{"formula": "initially clean Si(100)-p(2×2) with buckled dimers after adsorption of 3.4 HF molecules per nm²", "case": "removal of one surface atom as SiF4(g), 1.18 nm² cell", "xc": "rev-vdW-DF2//r²SCAN+rVV10", "remark": "not checked against measurements; an upper bound", "removal energy (at the easiest site found, with any ligands taken from the surface) [eV]": 4.79}
{"formula": "initially bare Al(110), after adsorbing 17.8 H per nm²", "case": "removal of one surface atom as Al(g), 0.90 nm² cell", "xc": "r²SCAN+rVV10", "remark": "not checked against measurements; a rebuilt layer, which a real surface needn't reach; an upper bound", "removal energy (at the easiest site found, with any ligands taken from the surface) [eV]": 4.20}
{"formula": "HCl-adsorbed a-HfO2 (5.0 HCl/nm², initially bare surface)", "case": "removal of one surface atom as H2O(g), 1.20 nm² cell", "xc": "RPBE//r²SCAN+rVV10", "remark": "not checked against measurements; a rebuilt layer, which a real surface needn't reach; an upper bound; one patch of a glass that a learned potential made", "removal energy (at the easiest site found, with any ligands taken from the surface) [eV]": 0.93}
{"formula": "initially bare Si0.5Ge0.5(100), with buckled dimers (p(2×2)), after adsorbing 8.2 Br per nm²", "case": "removal of one surface atom as GeBr(g), 1.23 nm² cell", "xc": "RPBE//r²SCAN+rVV10", "remark": "not checked against measurements; a rebuilt layer, which a real surface needn't reach; an upper bound; one random arrangement of the alloy", "removal energy (at the easiest site found, with any ligands taken from the surface) [eV]": 2.21}
{"formula": "initially bare Cu(111), after adsorbing 4.6 Br per nm²", "case": "removal of one surface atom as Cu(g), 0.66 nm² cell", "xc": "r²SCAN+rVV10", "remark": "not checked against measurements; an upper bound", "removal energy (at the easiest site found, with any ligands taken from the surface) [eV]": 4.70}
{"formula": "initially bare α-Al2O3(0001) slab carrying 2.9 adsorbed HBr per nm²", "case": "removal of one surface atom as AlBr3(g), 1.37 nm² cell", "xc": "HSE06//r²SCAN+rVV10", "remark": "not checked against measurements; an upper bound", "removal energy (at the easiest site found, with any ligands taken from the surface) [eV]": 6.44}
{"formula": "clean (10-10) surface of AlN following HCl adsorption to a coverage of 3.2 molecules/nm²", "case": "removal of one surface atom as NH3(g), 0.93 nm² cell", "xc": "rev-vdW-DF2//r²SCAN+rVV10", "remark": "not checked against measurements; an upper bound", "removal energy (at the easiest site found, with any ligands taken from the surface) [eV]": 5.67}
{"formula": "reconstructed hydroxylated hexagonal La2O3(0001) with OH groups after adsorption of 6.7 HF/nm²", "case": "removal of one surface atom as LaF3(g), 1.20 nm² cell", "xc": "r²SCAN+rVV10", "remark": "not checked against measurements; a rebuilt layer, which a real surface needn't reach; an upper bound", "removal energy (at the easiest site found, with any ligands taken from the surface) [eV]": 6.04}
{"formula": "hydroxylated α-quartz SiO2(0001) with 9.7 geminal silanols per nm², after adsorption of 5.6 HF per nm²", "case": "removal of one surface atom as SiF4(g), 1.44 nm² cell", "xc": "r²SCAN+rVV10", "remark": "not checked against measurements; an upper bound", "removal energy (at the easiest site found, with any ligands taken from the surface) [eV]": 3.51}
{"formula": "initially bare Ge(100), with buckled dimers (p(2×2)), after adsorbing 0.8 HBr per nm²", "case": "removal of one surface atom as GeBr(g), 1.28 nm² cell", "xc": "r²SCAN+rVV10", "remark": "not checked against measurements; an upper bound", "removal energy (at the easiest site found, with any ligands taken from the surface) [eV]": 4.92}
{"formula": "hydroxylated β-Ga2O3(010), with 5.8 terminal OH and 5.8 bridging OH per nm², after replacing 5.8 OH per nm² by Br", "case": "removal of one surface atom as GaBr3(g), 1.37 nm² cell", "xc": "rev-vdW-DF2//r²SCAN+rVV10", "remark": "not checked against measurements; an upper bound", "removal energy (at the easiest site found, with any ligands taken from the surface) [eV]": 3.04}
{"formula": "Ru(0001), with a quarter layer of O in hcp hollows (2×2), after adsorbing 11.9 Cl per nm²", "case": "removal of one surface atom as RuO2Cl2(g), 1.01 nm² cell", "xc": "RPBE//r²SCAN+rVV10", "remark": "not checked against measurements; a rebuilt layer, which a real surface needn't reach; an upper bound", "removal energy (at the easiest site found, with any ligands taken from the surface) [eV]": 1.14}